Calculated properties

formula & space group & case & theory & result \\
\hline
G-phase Hf$_{6}$Ni$_{16}$Ge$_{7}$ & - & - & r2SCAN meta-GGA & ΔE$_{f}$ -0.6 eV per atom \\
Ba$_{7}$Ca$_{16}$BeBr$_{48}$ & P31m, trigonal & - & r2SCAN0 & magnetic moment per atom 0.0 μ_B/atom \\
CaYSi$_{2}$Te$_{6}$ & R3, rhombohedral & - & r2SCAN meta-GGA & bulk modulus B 20 GPa \\
NaLiHfZr$_{3}$N$_{6}$ & P3$_{1}$12, trigonal & - & DFT (PBEsol) & hydrogenic donor binding energy 0.2 meV; effective Bohr radius of a hydrogenic donor 202.3 angstrom; effective static dielectric constant seen by a point charge 168.6 \\
Ba$_{4}$Bi$_{5}$As$_{2}$ & P2/m, monoclinic & - & r2SCAN+rVV10 & magnetic moment per atom 0.0 μ_B/atom \\
Ti3SiB5 & Cmcm & - & a learned potential, on a structure that the potential relaxed and DFT didn't & volume after relaxation with a machine-learning interatomic potential instead of DFT 9.29 Å³ per atom; ΔE$_{f}$ with both energy and relaxation from an ML potential instead of DFT -0.899 eV per atom; MLP-predicted formation energy with respect to competing phases for a structure relaxed by the MLP only, without DFT 59 meV/atom \\
Re$_{3}$Ni$_{2}$Ir & Pmma, orthorhombic & (031) surface plane, spin polarization neglected & r2SCAN meta-GGA & surface energy σ 3.0 J m⁻² \\
GeSiB$_{5}$ & P2$_{1}$/c, monoclinic & (201) surface plane & r2SCAN meta-GGA & surface energy σ 2.4 J m⁻² \\
Ti4V2NiPd & Pmmm & - & r2SCAN meta-GGA & ΔE$_{f}$ -0.2 eV per atom \\
Ta$_{4}$PtZn$_{2}$ & Cmmm, orthorhombic & - & r2SCAN meta-GGA & density 15.40 g/cm³; energy above the convex hull of competing phases 46 meV/atom; cohesive energy 6.06 eV per atom; DOS at E$_{F}$ 0.54 per eV per atom \\
BaPd$_{2}$Pt$_{6}$HgSi$_{8}$ & P1, triclinic & - & DFT (PBEsol) & V/N 18 Å³ per atom \\
Al$_{2}$BN$_{3}$ & Cmc2$_{1}$, orthorhombic & (100) surface plane & r2SCAN meta-GGA & surface energy σ 1.7 J m⁻² \\